Computed values

tetragonal CsK₄CuO₂S in P4/mmm (using the RbK₄CuO₂S cell parameters) was studied in evGW0@r2SCAN, where its computed smallest direct gap equals 2.946 eV.

orthorhombic LaYO₃ in Pnma (external pressure of 3 GPa) was studied in B3LYP, where its computed smallest direct gap equals 6.669 eV.

Within HSE06, rhombohedral Ga₂Al₅Sb₇ in R3m is found to have a computed smallest direct gap of 1.308 eV.

Within GW (G0W0 from HSE06), rhombohedral CaMgS₂O₈ in R3̄ is found to have a computed smallest direct gap of 9.788 eV.

Within MN12-SX, tetragonal VPO₅ in P4/nmm is found to have a computed smallest direct gap of 3.663 eV.

rhombohedral PdZnF₆ in R3̄ was studied in GW (G0W0 from r2SCAN), where its computed smallest direct gap equals 4.458 eV.

rhombohedral Ca₂CdWO₆ in R3 was studied in B1WC, where its computed smallest direct gap equals 4.702 eV.

4H-SiC (-0.5% biaxial strain parallel to (101̄0)) was studied in HLE17, where its computed smallest direct gap equals 4.206 eV. In experiments on unstrained SiC (cubic, F-43m), the smallest direct gap is 6.0 eV (300 K).